Computed values

## baddeleyite-type HfO<sub>2</sub>, hafnium-site iridium, charge +2, spin 3/2, about C1 symmetry, nucleus: Ir with 6 O at 1.86 to 2.01 Å, part of the defect and with the most spin
PBEsol on HSE06 geometries results
remark: transition-metal guests' couplings missed their lab check; the ground state is unsure; much of the isotropic part may be the PAW potential's error; the PAW potential made test molecules' isotropic parts too large; the orbital term is left out, and may be large; the isotropic part lacks core polarization
isotropic ¹⁹³Ir hyperfine coupling a: -42.1 MHz